DFT results

the reaction H2O* → OH* + H* on Mo(110) precovered with 1.7 C6H6 per nm² (1.75 nm² cell) was studied in RPBE//rev-vdW-DF2 (remark: any barrier to entering the layer is left out), where its apparent activation energy relative to the gas-phase reactant equals 0.48 eV. the gas-phase abstraction channel Cu(dmap)2 + CH₃ → Cu(CH₃N(CH₃)CH₂C(CH₃)O)(dmap) + CH₄ (dmap: 1-dimethylamino-2-propoxide) was studied in ωB97X-D3(BJ), where its Cu Hirshfeld charge (first product) equals 0.27 e, its newly formed C–H bond distance in product 2 equals 1.10 angstrom, its C–H Mayer bond order in the second product (new bond) equals 1.00 and its C Hirshfeld charge (product 2) equals -0.17 e. Within HSE06, Si on Ga's site next to a vacancy of Ga in zinc-blende GaAs (F-43m) (charge 0, spin 1, about C1 symmetry, nucleus: As with 3 Ga at 2.45 to 2.46 Å, with the most spin) (remark: the ground state is unsure) is found to have a ⁷⁵As nuclear quadrupole coupling constant of 109 MHz, an EFG asymmetry parameter η of 0.11, an atomic spin population (Voronoi partitioning) of 0.562 electrons, a N_s↑ − N_s↓ in the atom's PAW sphere of 0.018 electrons and an integrated p spin density inside the atomic PAW sphere of 0.277 electrons. Within transition-state theory on HSE06-D3(BJ)//r²SCAN+rVV10, the etch step (*O)3SiF + Cl2(g) → (*O)2SiClF + *OCl (Cl2 breaking the Si-O back bond) on a-SiO₂ (4.1 OH/nm²) (Si site with initial bond lengths Si-F 1.59 Å and Si-O 1.60, 1.63, 1.63 Å, breaking the 1.63 Å bond, 1.45 nm² cell) (remark: r2SCAN+rVV10 missed its lab check on barriers; a lower path may exist; a spin crossing wasn't calculated; its electronic state is in doubt; one patch of a glass that a learned potential made; one site of one small amorphous model; the reference surface relaxed to a lower form; the surface is metastable, as it has a lower form) is found to have a log10 reaction rate (s⁻¹ per free site, from gas, 1 Torr, 25 °C) of -47.5, a log10 reaction rate (s⁻¹ per free site, from gas, 1 Torr, 250 °C) of -25.8, a log10 reaction rate (s⁻¹ per free site, from gas, 1 Torr, 600 °C) of -14.1, a log10(k/s⁻¹) for barrier crossing from the adsorbed state at 25 °C of -44.5, a log10(k/s⁻¹) for barrier crossing from the adsorbed state at 250 °C of -19.9 and a log10(k/s⁻¹) for barrier crossing from the adsorbed state at 600 °C of -6.8. Within r²SCAN+rVV10, Sb-site Si (Si_Sb) in ordered AlSb₀.₇₅As₀.₂₅ (#215) (atomically ordered alloy) is found to have a N_unpaired (q = 0) of 1, a N_unpaired (q = -1) of 0.0 and a m_loc(Si), q = 0, PAW-sphere projection of 0.08 Bohr magnetons. Within HSE06 on r²SCAN geometries, 3C-SiC (F-43m) containing 1.5×10²¹ cm⁻³ of substitutional Be_Si (3.12% of the Si sublattice) (ordered doping, neutral 3m-symmetry centers, lattice parameters constrained to undoped r2SCAN values, excluding spin-orbit coupling) (remark: not checked against measurements; another form is close in energy, and other methods may prefer it; its carriers are neither clearly free nor bound; the valence band edge is ill-defined) is found to have a shift on doping of the fourth-lowest level into which the valence band edge splits (minority spin) of 1.546 eV and a spectral weight of the fourth-lowest level into which the valence band edge splits (minority spin) of 8 %. The etch step (*N)(*O)2Si(OH) + H2O(g) + H2O(g) → (*N)(*O)Si(OH)2 + *OH + H2O(g) (H2O breaking the Si-O back bond, with a second H2O as the proton's relay) on amorphous Si2N2O with 1.7 NH2, 3.4 OH and 3.4 NH per nm² (at the Si that starts bonded to O at 1.62, O at 1.63, O at 1.63 and N at 1.71 Å, whose 1.63 Å bond breaks, 1.18 nm² cell) was studied in HSE06-D3(BJ)//r²SCAN+rVV10 (remark: not checked against measurements; one patch of a glass that a learned potential made; one site of one small amorphous model; the surface is metastable, as it has a lower form), where its total binding energy of the two coadsorbed reactants relative to the free molecules and surface (negative if bound) equals -1.48 eV and its reaction energy ΔE at the most favourable site found (isolated reactants to isolated products) equals -0.32 eV. C on O's site in monoclinic ZrO2 (P21/c) (on the O site with 4 Zr neighbours at a mean 2.21 Å, net spin 1 μB at charge -1 and 0 μB at charge -2) was studied in HSE06 (remark: one charge is never the lowest (negative U)), where its (1−/2−) double acceptor level above the valence band equals 2.79 eV and its (1−/2−) double acceptor level below the conduction band equals 2.50 eV. The Al-O pair (Al on Ru's site and interstitial O) in Ru (P63/mmc) (96-site supercell) was studied in RPBE on rescaled r²SCAN geometries (remark: not checked against measurements; only an order of magnitude, with no vibrational entropy), where its base-10 logarithm of the mass-action constant for pair formation at 100 °C (dilute solution, concentrations per host atom) equals 15.3 and its base-10 logarithm of the mass-action constant for pair formation at 400 °C (dilute solution, concentrations per host atom) equals 8.5. A struck O lattice atom in InGaZnO₄ (indium gallium zinc oxide) (layered Ga/Zn-ordered phase, b < a < c, coordinated to 1 Ga + 3 In, 182 atoms, T = 0 K, direction [-1 0.49 -0.37] at 60° to the closest bond, passing 0.8 Å from the Zn atom 3.7 Å along the path) was studied in r²SCAN molecular dynamics (remark: may be off, as a trajectory didn't conserve energy well), where its greatest distance of the primary recoil atom from its original site for an initial kinetic energy of 20.6 eV equals 3.61 angstrom. Within r²SCAN+rVV10, an AlInSe₂Te monolayer of the α-In₂Se₃ structure type, stacked Se-Al-Te-In-Se upward from the bottom (geometry optimized from a polar guess, CN 4 metal at the bottom and CN 6 metal at the top) (remark: not checked against measurements; another form is lower than the polar one) is found to have a valence-band maximum (VBM) at Γ vs. vacuum above the slab of -5.635 eV and a Γ-point CB edge position vs. top vacuum level of -5.286 eV. The bound N–vacancy pair, with the vacancy on the Ta site, in Al1 C1 Ta2 (#194) (nitrogen with 3 Al and 1 Ta in its coordination shell) was studied in RPBE on rescaled r²SCAN geometries (remark: not checked against measurements; a site further from the vacancy may bind it more), where its binding energy of interstitial nitrogen to the vacancy excluding ZPE (positive for attraction) equals -0.57 eV and its zero-point-corrected vacancy binding energy E_bind of interstitial N (ZPE from r2SCAN, positive when binding is favorable) equals -0.57 eV. a regular silicon–oxygen bond near the interface of SiO₂ on Si₀.₅Ge₀.₅(001) strained to silicon (0.6 Å into the Si0.5Ge0.5 from interface 1, total charge 0, reaction: Si-O + H2O → Si-OH + H-O) was studied in r²SCAN+rVV10 (remark: one path at one site in one model; not checked against measurements), where its activation energy of the forward reaction equals 1.62 eV, its reverse reaction barrier equals 0.55 eV and its reaction energy ΔE_r (E_FS − E_IS) equals 1.08 eV. Within r²SCAN+rVV10, the removal of one surface atom as HfF4(g) on fluorinated monoclinic HfO₂(001) with a bridging F coverage of 7.6 per nm², in which 5.7 O per nm² have been replaced by 2 F each (surface unit cell of 1.05 nm²) (remark: not checked against measurements; an upper bound; the starting surface has a lower form) is found to have a ΔE_rem (minimum over sites found, any ligands supplied by the surface) of 3.83 eV. Within r²SCAN+rVV10, an AlGaSeTe₂ monolayer of the α-In₂Se₃ structure type, stacked Te-Al-Se-Ga-Te upward from the bottom (vs. polar structure (tetrahedral metal below), AbCaB phase with octahedral metals and centred middle anion, lattice fixed to that of the polar structure) (remark: not checked against measurements; the gap closes away from the polar form, so it's sensitive to the k-mesh; the polar form is unstable) is found to have a ΔE relative to the polar phase of 521.50 meV per 5-atom cell. An O atom (bonded to 3 Ga; 3.23 Å from the defect) at interstitial H (charge -1; as H on metal; nearest metals Ga at 1.6 Å, Ga at 1.8 Å, Ga at 3.3 Å, Ga at 3.3 Å and Ga at 3.4 Å) in Ga₂O₃ in the amorphous phase was studied in r²SCAN (remark: such values missed their lab check; a learned potential made the glass; usually not the lowest form at this charge), where its ¹⁷O QCC (C_Q) equals 3.34 MHz and its EFG asymmetry parameter η equals 0.24. CH₃CH₂I* → C₂H₅* + I* on Ir(111) with 4.8 × 10¹⁴ I atoms/cm² present beforehand (1.03 nm² surface supercell) was studied in r²SCAN+rVV10//rev-vdW-DF2 (remark: the same calculation in rev-vdW-DF2 missed its lab check on clean surfaces' barriers; any barrier to entering the layer is left out; further bonds break past the saddle), where its apparent activation energy relative to the gas-phase reactant equals -0.42 eV. adsorbed O₂ on a GaN(0001) surface with H on 75% of the top Ga atoms (not dissociated, surface concentration 0.95E14 cm-2) was studied in r²SCAN+rVV10 (remark: the slab has an unscreened polarization field; at best metastable, as a reacted form is lower in r2SCAN+rVV10), where its adsorbate charge state from Bader charge analysis (net charge, electron gain negative) equals -0.04 e, its VL shift upon adsorption equals -0.24 eV and its absolute Hirshfeld spin moment of the adsorbate equals 1.89 Bohr magnetons. One impact of a neutral 25 eV H atom on initially bare Si(100), with buckled dimers (p(2×2)), after adding 13.5 F per nm² (incident along the normal, on a line that passes 0.72 Å from F 1.0 Å above the top and 1.81 Å from Si 0.2 Å below the top, slab at 0 K) was studied in r²SCAN molecular dynamics (remark: not checked against measurements; the slab is thin for this impact; one trajectory, not a mean), where its residual broken-bond count in the slab equals 0.00. The Al–Al complex (Al_Si–Al_Si) in beta-trisilicon tetranitride (#176) (most stable geometry for each charge state) was studied in DD-r²SCAN (remark: the supercell may bias an open shell's anisotropy; not checked against measurements), where its strain derivative of the defect formation energy, dE_f/dε, for biaxial tension in the (001) plane, q = -1, E_F at the VBM equals -257 meV/%, its lowest slope of formation energy vs. tensile strain among defect orientations, uniaxial stress along [100], charge -1, Fermi level at the valence band maximum equals -102 meV/% and its maximum strain derivative of the defect formation energy over orientations, uniaxial tension along [100], charge state -1, Fermi level at the VBM equals -59 meV/%. An ordered monolayer of the sulfonic acid C18H38O3S (R-SO3H → RSO3* + H*, R = octadecyl, H* on a surface anion) on bare α-Al2O3(1-102) (4.11 molecules per nm², 1 per cell) was studied in r²SCAN+rVV10 on rev-vdW-DF2 geometries (remark: this kind of calculation missed its lab check; such changes were mostly too negative), where its work function change upon coating (vacuum level shift, no band bending) equals -1.10 eV. Tc on Ti's site in tetragonal SrTiO3 (I4/mcm) (net spin 0 μB at charge +3 and 1 μB at charge +2) was studied in HSE06 (remark: depends on the cell's size; may include a distortion of the host itself), where its (3+/2+) triple donor level above the valence band equals 1.17 eV and its (3+/2+) triple donor level below the conduction band equals 2.18 eV. Within r²SCAN on HSE06 geometries, Li on Mg's site next to N on O's site in MgO (Fm-3m) (charge +3, spin 1/2, about Cs symmetry, nucleus: N with 2 O at 1.36 Å, 1 Li at 1.86 Å and 3 Mg at 2.34 to 2.46 Å, part of the defect and with the most spin) (remark: in a test radical the isotropic part was over 25% off the all-electron value) is found to have a ¹⁴N Fermi contact hyperfine constant of 50.6 MHz and a ¹⁴N anisotropic hyperfine constant b (A∥ = a + 2b) of 38.0 MHz. A C atom (in C3NiO3; bonded to O and Ni; one of 3 alike) of the adsorbed product of the step Ni(CO)4 → Ni(CO)3* + CO* on clean Cu(111) (areal coverage of 1.14 per square nanometer) was studied in PBEsol ΔSCF on r²SCAN+rVV10 geometries (remark: its lab check passed, but had no case like this; the product may have lower forms), where its C 1s core-level binding energy (CLBE, Fermi-level reference, aligned to one measured peak) equals 286.15 eV.